According to r²SCAN, a Ga atom (neighbours O at 1.86, 1.97, 1.99 and 1.99 Å; H at 1.62 Å; nearest metal Ga at 2.69 Å; 1.62 Å from the defect) at an O vacancy holding one H (charge -1; as H on metal; the missing O was bonded to 3 Ga; nearest metals Ga at 1.8 Å, Ga at 2.4 Å, Ga at 2.5 Å, Ga at 2.6 Å and Zn at 3.0 Å) in amorphous Ga-Zn-O with Ga:Zn = 2:1 (remark: such values missed their lab check; a learned potential made the glass; metals trap two of the electrons, and in HSE06 such forms are almost never as stable as charge +1; the sign means little, as η is near 1) has a ⁷¹Ga quadrupolar coupling constant C_Q of 12.5 MHz and an electric-field-gradient (EFG) asymmetry η of 0.98.
At the r²SCAN level, the F_N–Al_Ga pair in α-GaN (charge state +2) (remark: such values missed their lab check, which had only other elements) shows a ΔEB(Ga 2p) relative to the perfect crystal (initial state, mean of 2 atoms 2.8 Å from the defect centre) of 1.61 eV, an initial-state shift in Ga 2p core-electron binding energy (ΔCEBE) from its perfect-crystal value, for a single atom 2.9 Å from the defect center of 1.57 eV, an initial-state shift in Ga 2p core-electron binding energy (ΔCEBE) from its perfect-crystal value, for a single atom 3.0 Å from the defect center of 0.80 eV, a ΔEB(Ga 2p) relative to the perfect crystal (initial state, mean of 2 atoms 3.3 Å from the defect centre) of 0.67 eV, a ΔEB(Ga 2p) relative to the perfect crystal (initial state, mean of 2 atoms 3.7 Å from the defect centre) of 0.60 eV and a ΔEB(Ga 2p) relative to the perfect crystal (initial state, mean of 2 atoms 3.9 Å from the defect centre) of 0.60 eV.
At the optB88-vdW//r2SCAN+rVV10 level, the reaction RuO4 → RuO3* + O* at a full inhibitor layer of CF3COOH (bound by CF3COOH → C2O2F3* + ½ H2; 6.1 per nm²), less one molecule per cell, on Cu(111) (clean surface) (surface cell area 1.48 nm²) (remark: not checked against measurements; the inhibitors move aside, over an unknown barrier) shows an ETS relative to the separated reactants of -1.60 eV, an activation energy from the adsorbed state of 1.01 eV, a shift of the transition-state energy by the inhibitor, inhibited less uninhibited surface, each at its best site of 0.29 eV and a final-state energy with products adsorbed, relative to reactants at infinite separation of -1.97 eV.
According to ωB97M-V//ωB97X-D3(BJ), gas-phase fragmentation of the TaOF⁻ anion to F⁻ and neutral TaO (remark: not checked against measurements) has a dissociation energy (T = 0 K) of 4.23 eV.
At the ωB97M-V//ωB97X-D3(BJ) level, gaseous NiF(acac) (name: (acetylacetonato)fluoronickel) shows an energy of the relaxed anion relative to the anion at the neutral geometry of -0.34 eV.
At the PBEsol on r2SCAN geometries level, the antiphase boundary with (112) as its boundary plane in InSb (space group F-43m) (with a lateral rigid-body shift off the ideal structure, averaged over both inequivalent boundaries) (remark: not checked against measurements; the two boundaries charge each other, so it depends on their spacing) shows a fault energy per unit area of 273 mJ/m².
According to r²SCAN, layered hexagonal (held flat) AlN with Sc on 27.1% of the cation sites (clamped to the wurtzite phase's (0001) plane at 0% biaxial strain, one quasi-random Al35Sc13N48 cell) (remark: not checked against measurements) has an energy relative to the wurtzite film of 283.3 meV per formula unit.
At the GGA-PBEsol level, the band of the Si-H stretch of SiH3 bonded to O (the lower in wavenumber of 2 such; one mode per cell) at the reacting site before the step O-SiH3* + H2O → O-SiH2(OH)* + H2 (earlier: SiH3(NiPr2) binds at O-H and loses NiPr2 as HNiPr2) on α-cristobalite SiO2(101) slab bearing 4.9 single silanols (≡Si-OH) per square nanometer of surface (1.6 nm² surface cell) (remark: not checked against measurements) shows an integrated IR absorption intensity per cell, polarised along the surface normal of 1.0 km/mol.
According to r2SCAN with HSE06 band edges, the Zr_Si defect in ordered Ge0.25Si0.75 (space group P-4m2) (chemically ordered alloy, 2g lattice site, coordination shell of 2 Si and 2 Ge with mean radius 2.38 Å) (remark: this method missed its lab check) has an only stable charge state of 0.00 e.
According to r2SCAN+rVV10, CF2 adsorbed on a bare GaAs(110) slab (undissociated, 0.74 molecules/nm²) (remark: a bond of the surface opens) has a shortest C_ads–As_surf bond distance of 2.05 Å, a shortest C_ads–Ga_surf bond distance of 1.98 Å and a largest change in C-F bond length on adsorption of 0.078 Å.
According to HSE06 (relaxed in HSE06) + transition-state theory with r2SCAN prefactors, V_O in a-In-Ga-Zn-O (In:Ga:Zn = 2:3:1) (174-atom cell, configuration 8) (remark: a learned potential made the glass; not checked against measurements; the highest saddle's energy is only estimated; corrected for the glass's own relaxation) has an Ea from an Arrhenius fit of the defect diffusivity over 100–400 °C, charge state +2 of 1.20 eV and a log₁₀(D₀ / cm² s⁻¹) for charge state +2, 100–400 °C of -1.6.
At the optB88-vdW//rev-vdW-DF2 level, SiH2F adsorbed on Si-terminated IrSi(011) (axes b < a < c) (remark: the same calculation in rev-vdW-DF2 missed its lab check; some starts fell apart, so it may be short-lived) shows a formation energy relative to HF(g), SiH4(g) and H2(g) of -2.58 eV.
According to PBEsol ΔSCF on r2SCAN+rVV10 geometries, a C atom (bonded to H and 2 C, and to Si of the surface) of intact adsorbed Pt(MeCp)Me3 on bare Si(100), with buckled dimers (p(2×2)) (coverage 0.85 per nm²) (remark: not checked against measurements; partly dissociated, with a bond stretched by over 18%; at best metastable, as a reacted form is lower) has a core-level C 1s binding-energy shift (relative to C bonded to H, 2 C and Pt in gaseous Pt(MeCp)Me3, 1.41, 1.43 and 2.33 Å from its heavy neighbours) of -0.75 eV.
At the HSE06 on r2SCAN+rVV10 geometries level, Ge-doped m-Hf0.5Zr0.5O2 (P21/c), 6.25 cat% Ge (in-plane lattice fixed to the polar phase's (111) plane at +1% biaxial strain, most stable orientation of this phase, one Hf15Zr15Ge2O64 special quasirandom structure) (remark: not checked against measurements; the monoclinic phase is strongly distorted) shows a calculated energy gap (counting any defect levels) of 5.68 eV.
According to ωB97M-V//r2SCAN+rVV10, the reaction Hf(NMe2)4 → HfC8H24N4(H)* (in which the surface's O-H bond parts, with what it took from the surface in brackets; Hf(NMe2)4 = tetrakis(dimethylamido)hafnium) at a full inhibitor layer of trichloro(propyl)silane (bound by Si(nPr)Cl3 + H* → SiC3H7Cl2* + HCl; 2.5 per nm²) on amorphous HfO2 surface with an OH density of 6.7 nm⁻² (surface cell area 1.19 nm²) (remark: not checked against measurements; one patch of a glass that a learned potential made) has an ETS relative to the separated reactants of -0.44 eV, an activation energy from the adsorbed state of 0.62 eV, a shift of the transition-state energy by the inhibitor, inhibited less uninhibited surface, each at its best site of 2.20 eV and a final-state energy with products adsorbed, relative to reactants at infinite separation of -0.77 eV.
According to r²SCAN, a Ga atom (neighbours O at 1.89, 1.91, 1.93 and 2.05 Å; nearest metal Ga at 2.86 Å; 1.9 Å from the defect) with the most spin in its sphere at an O vacancy holding one H (charge 0; as H on metal; the missing O was bonded to 3 In and 1 Zn; nearest metals In at 1.9 Å, Ga at 1.9 Å, In at 2.5 Å, In at 3.0 Å and Zn at 3.0 Å) in a-InGaZnO (In:Ga:Zn = 4:1:1) (remark: a learned potential made the glass; the structure isn't a minimum in HSE06; it may ionize in a larger cell; this form is never the stable one in HSE06) has a s contribution to the local spin moment in the PAW sphere of 0.060 electrons, a p component of the local spin magnetization in the PAW sphere of 0.079 electrons and a spin-up minus spin-down d occupation in the atom's PAW sphere of 0.010 electrons.